Simulation summary

| crystal | symmetry | system | theory | remark | result |
|---|---|---|---|---|---|
| Ag1 Ga5 In1 | P4/mmm, No. 123 | +1.2% biaxial strain in the (110) plane | PBEsol | doubtful | elastic strain energy -1.150 meV/atom |
| SnGe4SiN8 | Pm | +1.8% shear strain between [100] and [010] | MACE-MPA-0+D3(BJ) (machine-learned potential) | - | elastic strain energy 0.560 meV/atom; shear stress 0.777 GPa |
| Au2 V1 | Cmcm, No. 63 | +3.6% biaxial strain in the (010) plane | r2SCAN | doubtful | elastic strain energy 33.39 meV/atom; direction-averaged in-plane stress σip (positive for tension) 7.982 GPa |
| Li2HgGeS2Se2 | Fmm2 | +1% biaxial strain in the (001) plane | PBEsol | - | elastic strain energy 0.775 meV/atom; direction-averaged in-plane stress σip (positive for tension) 0.546 GPa |
| O2 Si1 | P6_222, No. 180 | +2.4% uniaxial strain along [0001], other dimensions held | r2SCAN | - | elastic strain energy 5.097 meV/atom; uniaxial stress σ (positive in tension) 4.967 GPa |
| Pb4SbAsBr2 | I-4m2 | +4.5% biaxial strain in the (001) plane, other dimensions held | WC | - | elastic strain energy 39.84 meV/atom; direction-averaged in-plane stress σip (positive for tension) 3.894 GPa |
| CdHgZn2Te4 | Pm | +2.4% biaxial strain in the (001) plane, other dimensions held | HSE06 | doubtful: two programs disagree under PBEsol | elastic strain energy 10.32 meV/atom |
| UMn2Ge2 | I4/mmm | +1.2% biaxial strain in the (001) plane | HISS | doubtful | elastic strain energy 2.033 meV/atom; direction-averaged in-plane stress σip (positive for tension) 1.472 GPa |